First-principles data

compound, system, theory, remark, lowest Hirshfeld spin population of any NMe2 ligand, highest Hirshfeld spin population ρ_spin on a single NMe₂ ligand
gaseous Hf(iPr)(NMe2)3⁻, "doublet, anion of: tris(dimethylamido)(isopropyl)hafnium", ωB97X-D3(BJ), the ion is at best metastable, 0.06, 0.11